First-principles data

Within r²SCAN, Sc5GaSb3 in Pnma, no. 62 is found to have a formation energy of -0.98 eV per atom.
Within r²SCAN, VAlB4 in Immm, no. 71 is found to have a colour CIELAB (L*) of 71, a colour CIELAB (a*) of 5, a colour CIELAB (b*) of 2 and a colour CIELAB (C*) of 6.